| Formula | Functional | Remark | Relaxed-ion A/C of the interface [m²/F] | EOT increase with ions allowed to relax [Å] |
|---|---|---|---|---|
| I-42d SiO2(001), distorted by relaxation, on Fm-3m NbN(100) | r²SCAN+rVV10 | an idealized interface; this method failed its lab check | 1.7 | 0.6 |